Calculated properties

r²SCAN+rVV10 run on Au(111)/wz-Zn0.67Mg0.33O(0001)/Au(111) heterostructure under short-circuit conditions, 8-cation-plane alloy film, zigzag-chain minority-cation order, Au (fcc) strained to match, abrupt contacts, single-domain state, planes indexed from the contact P points away from (remark: not checked against measurements; an electrode reconstructed) finished: g(EF) for cation layer 1 = 0.0068 per eV per cation, g(EF) for cation layer 2 = 0.00079 per eV per cation, g(EF) for cation layer 3 = 5.5e-05 per eV per cation, g(EF) for cation layer 4 = 6e-06 per eV per cation, g(EF) for cation layer 5 = 1.2e-05 per eV per cation, g(EF) for cation layer 6 = 0.00012 per eV per cation
r2SCAN run on monoclinic HfO2 (P2_1/c), N–Ti complex (N_O–Ti_Hf), q = -1, 4-fold coordinated O site, host O–Hf bond lengths 2.14–2.25 Å finished: Bader partial charge q on one oxygen atom lying 2.2 Å from the defect center = -1.25 e, mean QTAIM charge q(O) of 2 atoms 2.3 Å from the centre of the defect = -1.33 e, Bader partial charge q on one oxygen atom lying 2.6 Å from the defect center = -1.26 e, Bader partial charge q on one hafnium atom lying 2.6 Å from the defect center = 2.60 e, Bader partial charge q on one oxygen atom lying 2.7 Å from the defect center = -1.33 e, Bader partial charge q on one hafnium atom lying 2.7 Å from the defect center = 2.61 e
r²SCAN+rVV10//rev-vdW-DF2 run on bond cleavage in CH2OH* to yield CH2* and OH* on the Si-terminated HfSi(210) slab (bulk cell with b < c < a) (remark: the same calculation in rev-vdW-DF2 missed its lab check) finished: Ea from the adsorbed reactant = 0.46 eV
HSE06 on r²SCAN geometries run on amorphous In-Ga mixed oxide with a molar In-to-Ga ratio of 2:1, In atom (bonded to 6 O; 3.85 Å from the defect) at an O vacancy holding one H (charge +1; as H on metal; the missing O was bonded to 4 In; nearest metals In at 2.2 Å, In at 2.2 Å, In at 2.5 Å, In at 2.6 Å and Ga at 3.6 Å) (remark: such values missed their lab check, which had only other elements; a learned potential made the glass) finished: QCC C_Q for In-115 = -100 MHz
r²SCAN+rVV10 run on GaN in the NaCl (B1) structure containing 8.33% beryllium and 8.33% titanium on the metal sites, stress-free, Ga40Be4Ti4N48 SQS supercell, one configuration (remark: not checked against measurements) finished: a-axis lattice constant = 4.208 Å
HSE06 on r²SCAN geometries run on amorphous phase of In-Ga-Zn-O with 3:2:1 cation stoichiometry, O atom (bonded to 2 In and 2 Ga; 3.64 Å from the defect) at interstitial H (charge -1; as a hydroxyl; nearest metals Ga at 2.4 Å, In at 2.8 Å, Zn at 2.9 Å, Zn at 3.0 Å and Ga at 3.6 Å) (remark: such values missed their lab check; a learned potential made the glass; it may ionize in a larger cell; metals trap two of the electrons, and in HSE06 such forms are almost never as stable as charge +1; includes a lasting rearrangement of the glass) finished: ¹⁷O quadrupolar coupling constant C_Q = 2.22 MHz
r2SCAN run on low-density amorphous InGaZnO4 (4.75 g/cm³), In atom (neighbours O at 2.10, 2.20, 2.21 and 2.22 Å; nearest metal Ga at 3.07 Å; 3.54 Å from the defect) with the most spin in its sphere at interstitial H (charge 0; as a hydroxyl; nearest metals Ga at 2.4 Å, Zn at 2.6 Å, In at 2.7 Å, Ga at 3.2 Å and Zn at 3.2 Å) (remark: not checked against measurements; a learned potential made the glass; it may ionize in a larger cell; this method's Ga and In couplings were 30 to 70% too small in two measured radicals; the isotropic part lacks core polarization) finished: isotropic hyperfine constant A_iso of ¹¹⁵In = 5851 MHz, ¹¹⁵In hyperfine interaction along the principal axis of weakest coupling = 5765 MHz, principal ¹¹⁵In hyperfine coupling constant of intermediate magnitude = 5768 MHz, principal value of A(¹¹⁵In) with the largest magnitude = 6018 MHz
r²SCAN+rVV10 run on 8-formula-unit SrTiO3 perovskite supercell with 4 Ba substituted for Sr, one quasi-random cell, (110) film at -2% biaxial strain, space group Ama2 (remark: not checked against measurements; for one orientation of the dopants) finished: CN_eff(Ba) = 11.9, maximum barium offset with respect to its site in the ideal structure = 0.07 Å, average Ti–ligand bond length = 1.943 Å, minimum bond length around Ti = 1.864 Å, CN_eff(Ti) = 5.7, maximum titanium offset with respect to its site in the ideal structure = 0.14 Å
LDA run on wurtzite-structure GaN with 33.3% of its cation sites occupied by Nd, no applied stress, one SQS realization with cell contents Ga32Nd16N48, uniformly poled (one domain) (remark: not checked against measurements) finished: elastic modulus C11 = 202 GPa, elastic modulus C12 = 113 GPa, elastic modulus C13 = 115 GPa, elastic modulus C33 = 225 GPa, elastic modulus C44 = 46 GPa
r2SCAN run on a regular Al-O bond near the interface of Al2O3 on As-terminated In0.5Ga0.5As(001), 1.0 Å into the amorphous Al2O3 from interface 1, the upper As-terminated (001) face of In0.5Ga0.5As against Al2O3, total charge 0, reaction: Al-O + HCl → Al-Cl + H-O (remark: one path at one site in one model; the bonds that change differ from those named; an end point may not be fully relaxed; more than one step, with one saddle converged; not checked against measurements) finished: apparent activation energy relative to the separated neutral site and gas-phase HCl = 1.99 eV
HSE06//r²SCAN+rVV10 run on hexagonal La2O3(0001) dosed from the pristine state to 3.3 adsorbed HF per nm², removal of one surface atom as LaF3(g), surface area of 1.20 nm² per cell (remark: not checked against measurements; a rebuilt layer, which a real surface needn't reach; an upper bound) finished: lowest-energy removal cost among the sites examined, any ligands taken off the surface = 7.58 eV
r²SCAN+rVV10//rev-vdW-DF2 run on F transfer from adsorbed SiHF to the Ni/Si-terminated NiSi(010) surface (unit cell with b < a < c) to give SiH* and F* (remark: not checked against measurements) finished: ΔE_rxn (species adsorbed separately) = -0.16 eV
PBEsol on HSE06 geometries run on tetragonal GeO2, Al–Ga complex (Al_Ge–Ga_Ge), charge 0, spin 1, about Cs symmetry, nucleus: Al with 6 O at 1.84 to 2.00 Å, part of the defect, 2.0 Å from the atom with the most spin (remark: not a gapped ground state in this method; the isotropic part lacks core polarization) finished: isotropic component of the aluminum-27 hyperfine interaction = -6.74 MHz, ²⁷Al dipolar hyperfine coupling b (A∥ = a_iso + 2b) = 0.25 MHz
rev-vdW-DF2 run on bare (110)-oriented Mo, band of the in-plane vibration of H bonded to three Mo (mixed with the up-and-down vibration of H bonded to three Mo; 2 modes per cell) at the reacting site before the step Me* + H* → CH4 (earlier: CH4 dissociates at a bond to H), in-plane cell area of 1.1 nm² (remark: not checked against measurements) finished: IR band intensity per simulation cell (electric field along the surface normal) = 0.6 km/mol
r²SCAN+rVV10 run on hydrogen-terminated silicon (100)-(2×1) with one hydrogen atom at each end of every dimer, band of the C-C stretch of CH2 bonded to C and Si (mixed with the rock of CH3 bonded to C; C-C stretch of CH3 bonded to C; one mode per cell) at the reacting site after the step Si-H* + Si(nPr)(OMe)3 → Si-Si(nPr)(OMe)2* + MeOH, in-plane cell area of 1.2 nm² (remark: the product may have lower forms) finished: average length of the stretching bonds = 1.529 Å, k∥ (Cartesian, interatomic, along the bond) = 17.3 eV/Å², relative contribution of the named vibration to the band = 31 %
r²SCAN+rVV10 run on hydroxylated α-cristobalite SiO2(101) (single silanols, 4.9 OH/nm²), band of the symmetric C-H stretch of CH3 bonded to Si (3 modes per cell) at the reacting site before the step O-SiMe3* + MoO2Cl2 → O-MoO2Cl* + SiMe3Cl (earlier: SiMe3(NMe2) binds at O-H and loses NMe2 as HNMe2), in-plane cell area of 1.6 nm² (remark: not checked against measurements) finished: IR band intensity per simulation cell (electric field along the surface normal) = 2.1 km/mol
ωB97M-V//ωB97X-D3(BJ) run on gas-phase protolysis MoH2(EtCp)2 + HCOOH → MoH2(EtCp)(HCOO) + EtCpH, EtCpH: 1-ethylcyclopentadiene (remark: this method missed its lab check on activation energies; the saddle lies below the separated products) finished: enthalpy of activation at 298 K (singlet pathway, from separated reactants) = 137.7 kJ/mol
ωB97M-V/SMD//B3LYP-D4 run on second transition state in the aqueous cleavage of the Si-H bond of Si(OSiH3)2(SiH3)-H (a cluster model of silicon's native oxide) by HF with H3O⁺, 3 further explicit waters, etchant at 1 mol/L, its parts already together, associative path; at this point: Si-H breaks and H transfer finished: Si-H Wiberg bond order (bond to the leaving group) = 0.39, intrinsic atomic orbital (IAO) charge on the Si center = 1.41 e, IAO partial charge of the leaving hydrogen atom = -0.29 e
HISS run on vacant O site near the amorphous SiO2/monolayer MoS2 interface, 2-coordinated site (all Si) in amorphous SiO2, 6.5 Å away from interface 2 (remark: one site in one model; one charge is only metastable; a nearby site is lower; a lower state of another sort isn't counted; not converged with the cell's size; the same calculation in HSE06 missed its lab check) finished: energy separation from the monolayer MoS2 VBM up to the (+1/0) transition level = -2.09 eV
rev-vdW-DF2 run on Ti(0001) (clean surface), ordered monolayer of the amine C8H19N (R-NH2 → RNH2*, R = octyl), 5.39 molecules/nm², 2 per cell (remark: this kind of calculation missed its lab check; r2SCAN+rVV10's magnetism here may be an artefact; such changes were mostly too negative; without spin, though the layer may be magnetic; its size may be too small, as electrons may leak into the layer) finished: work function change upon coating = -2.93 eV
rev-vdW-DF2 on r²SCAN+rVV10 geometries run on glassy SnO2, reaction Sn-O + H2O → Sn-OH + H-O of one molecule with one Sn-O bond, scission of a representative 2.22 Å bond, with 7 O around the attacked tin and 3 Sn around the leaving oxygen, whose other bonds lie 113° and 139° from it (remark: barely checked against measurements; a learned potential made the glass; probably about 0.2 eV too low, to judge by coupled cluster on molecules; the search is unsure in glasses with a metal; the attacked bond doesn't fully break) finished: ΔE‡ (relative to the separated gas molecule and glass) = 2.07 eV
ωB97M-V/SMD//B3LYP-D4 run on HF2⁻-mediated Ge–O bond scission in the SiGe model cluster GeH(SiH3)2-OH in water, 3 additional explicit water molecules, 1 M etchant, associative pathway, not the lowest path found (remark: this method missed its lab check; rough, as a constrained structure stands in for a saddle) finished: free energy of activation ΔG_act (25 °C, max. rise from reactants or any prior minimum) = 53.3 kJ/mol
optB88-vdW//rev-vdW-DF2 run on ligand elimination from Al(CH3CH(CH2)CH3)3* to Al(CH3CH(CH2)CH3)2* + CH3CH(CH2)CH3* on the PF3-covered (1.8 per nm²) Al/Ni-terminated (110) face of NiAl, in-plane cell area 1.64 nm² (remark: the same calculation in rev-vdW-DF2 missed its lab check on clean surfaces' barriers; the saddle has no imaginary mode on a rigid slab; the clean surface's value is doubtful) finished: coverage-induced shift of the transition-state energy from its clean-surface value, both relative to the gas phase = -0.19 eV
r²SCAN molecular dynamics run on mixed NH2/NH3-terminated AlN(0001), 3:1 NH2:NH3 over the top Al atoms, one impact of a neutral 25 eV Ar atom, 0° incidence, line of flight 0.88 Å from a H atom sitting 0.5 Å above the top and 0.77 Å from another H atom sitting 0.3 Å above the top, T_slab = 0 K, depths below the topmost host atom (negative above) (remark: one trajectory, not a mean) finished: distance from the projectile to the nearest atom at 1.2 fs = 3.02 Å, distance from the projectile to the nearest atom at 7.1 fs = 2.41 Å, distance from the projectile to the nearest atom at 13 fs = 1.90 Å, distance from the projectile to the nearest atom at 20.4 fs = 1.73 Å, distance from the projectile to the nearest atom at 35.5 fs = 1.65 Å, distance from the projectile to the nearest atom at 71.1 fs = 2.27 Å
PBEsol on r²SCAN geometries run on CoSi2 (Fm-3m), dissolved Cd, rich limits set by the pure elements or spontaneous vacancies, ignoring other compounds (remark: not checked against measurements) finished: equilibrium activation energy for diffusion by the interstitial mechanism, relative to its most stable site (Co-rich limit) = 4.08 eV, equilibrium activation energy for diffusion by the interstitial mechanism, relative to its most stable site (Si-rich limit) = 3.68 eV
LC-ωPBE-D3(BJ)/SMD//B3LYP-D4 run on Si(OSiH3)(OH)2–OSiH3 + H2O (aqueous Si–O cleavage, SiO2 cluster model), in neat water with 4 additional explicit waters, associative route (remark: this method missed its lab check) finished: Gibbs free energy of the fourth transition state (Si-O bond cleavage) relative to the separated reactants at 25 °C = 75.9 kJ/mol, relative Gibbs energy of the post-reaction complex (25 °C, separated reactants as zero) = 31.3 kJ/mol
HSE06 run on monoclinic ZrO2 (P21/c), C on O's site next to Ga on Zr's site, charge 0, spin 1/2, on the O site with 3 Zr at a mean 2.09 Å, about C1 symmetry, nucleus: O with 1 C at 1.43 Å and 3 Zr at 2.17 to 2.30 Å, 1.43 Å from the atom with the most spin (remark: this charge is never the stable one) finished: smallest-magnitude principal value of the ¹⁷O hyperfine tensor = 3.79 MHz, ¹⁷O principal hyperfine coupling constant (middle by magnitude) = 6.54 MHz, largest-magnitude principal value of the ¹⁷O hyperfine tensor = -39.8 MHz, A_iso^core(¹⁷O) = 11.2 MHz
r2SCAN run on diamond (Fd-3m structure) in which germanium substitutes for 3.12% of the carbon atoms (5.5×10²¹ impurities per cubic centimeter), neutral dopants in a periodic supercell, undoped r2SCAN lattice parameters, without SOC (remark: not checked against measurements) finished: doping-induced shift of the lowest VBM-derived level = -2.006 eV, spectral weight of the lowest sublevel of the split valence band edge = 10 %, energy of the second-lowest VBM-derived level in the doped crystal relative to the undoped VBM = 0.345 eV, second-lowest-sublevel spectral weight of the split valence band edge Ev = 85 %
r²SCAN with HSE06 band edges run on cubic ordered Mg0.125Zn0.875Se (F-43m), Cd on the Zn site (Cd_Zn), chemically ordered alloy, 4b position with a first shell of 4 Se at a mean radius of 2.47 Å, growth most favourable to this defect, μ − μ_element = 0 eV for Cd and -0.17 eV for Zn (remark: not checked against measurements) finished: defect formation energy of the 0 charge state for EF at the valence band edge = 0.07 eV, E_form (EF at midgap) = 0.07 eV
r2SCAN run on amorphous phase of In-Ga-Zn-O with 1:3:6 cation stoichiometry, O atom (bonded to 1 Ga and 3 Zn; 3.33 Å from the defect) at interstitial H (charge +1; as a hydroxyl; nearest metals Zn at 2.2 Å, Zn at 2.4 Å, Ga at 2.4 Å, In at 2.7 Å and Zn at 2.8 Å) (remark: such values missed their lab check; a learned potential made the glass) finished: ¹⁷O quadrupolar coupling constant C_Q = -2.45 MHz, EFG tensor asymmetry = 0.84
r²SCAN ΔSCF run on zinc-blende ZnS, Cl–H complex (Cl_S–H_i), charge 0, atom: Zn with 1 H at 1.70 Å, 3 S at 2.33 to 2.48 Å and 1 Cl at 2.79 Å, 1.7 Å from the defect (remark: such values missed their lab check, which had only other elements) finished: Zn 2p XPS chemical shift relative to the defect-free host = -0.14 eV, initial-state Zn 2p binding-energy shift with respect to the pristine crystal = -0.20 eV, ΔEB(Zn 2p) due to final-state effects (vs. the pristine host) = 0.06 eV
ωB97X-D3(BJ) run on the transition state of the gas-phase reaction MoH2Cp2 + Si(OH)3(Si(OH)3) → MoH(Si(OH)3)Cp2 + SiH(OH)3, singlet path; second reactant: a molecular model of an oxygen vacancy, which is an Si-Si bond; surface modeled: silica finished: bond-breaking Mo···H distance = 1.74 Å, Mayer bond order of the breaking Mo–H bond = 0.57, interatomic distance of the Si–Si bond undergoing cleavage = 3.24 Å, MBO of the breaking Si–Si bond = 0.04, length of the developing molybdenum–silicon bond = 2.46 Å, Mayer bond order of the forming Mo-Si bond = 0.90